We ran r²SCAN with spin-orbit coupling on TeSe2O6 (Pa-3) and found that its linear-in-k spin-splitting parameter of the conduction band edge from r²SCAN is 0.00 eV Å, its Rashba character of the spin texture around the conduction band minimum in r²SCAN is 0.00 % and its valley splitting Δv of the valence band edge at the r²SCAN level is 0.000 meV.